DFT results

Task: estimate the HSE06 ΔSCF on r2SCAN geometries result for a Ga atom (neighbours O at 1.82, 1.88 and 1.89 Å; H at 1.63 Å; nearest metal Zn at 3.16 Å; 1.63 Å from the defect) at an O vacancy holding one H (charge +1; as H on metal; the missing O was bonded to 2 Ga and 1 Zn; nearest metals Ga at 1.7 Å, Zn at 1.8 Å, Ga at 2.8 Å, Zn at 3.4 Å and Ga at 3.7 Å) in amorphous InGaZnO4 of low density (5.24 g/cm³) (remark: not checked against measurements; a learned potential made the glass; the structure isn't a minimum in HSE06; includes a lasting rearrangement of the glass; without the cell's charged background, about 0.2 eV higher per unit of positive charge).
Answer: core-level Ga 2p binding-energy shift (relative to its element's mean in the defect-free film) 0.20 eV